trigonal CaZnSSe in P3m1, no. 156 by DFT-LDA → theoretical density 3.589 g/cm^3, average nearest-neighbor distance ⟨d_NN⟩ 2.455 Å, unit-cell edge length a 4.057 Å, lattice parameter c 14.05 Å, mean bond length between the Ca site and its 4 nearest neighbours 2.683 Å
rock-salt scandium nitride by DFT (PBEsol) → density of electronic states g(E) within roughly 0.2 eV on either side of the Fermi level 0.029 states/eV per atom, G_H 167.7 GPa, aggregate Young's modulus Y (VRH) 399.0 GPa, elastic tensor component C11 431.1 GPa, elastic tensor component C12 106.1 GPa, elastic tensor component C44 171.2 GPa